Computed values

formula	case	method	remark	E − E(bulk R-3c corundum + free H<sub>2</sub>O) at 0 K [meV per cation]	energy of the crystal that it was cut from relative to the bulk α (corundum, R-3c) phase [meV per cation]
a free-standing (100) film of 6 cation layers cut from θ (C2/m) Al2O3	indexed on a 11.8 × 2.9 × 5.6 Å cell, 2×1 cell, with 5 H2O taken up on each face per 33 Å² cell	PBEsol on r²SCAN+rVV10 geometries	not checked against measurements	-98.6	94.7